Simulation summary

Crystal	System	Theory	Remark	Mean bond length of Hf [Å]	Shortest bond of Hf [Å]	Effective coordination number of Hf	Largest displacement of Hf from its ideal site [Å]	Largest displacement of O from its ideal site [Å]
BaTiO3-based perovskite alloy with 4 Ca on the Ba sublattice and 4 Hf on the Ti sublattice per 8 formula units	stress-free P1 structure, one SQS configuration	r2SCAN+rVV10	not checked against measurements	2.069	2.003	5.9	0.13	0.54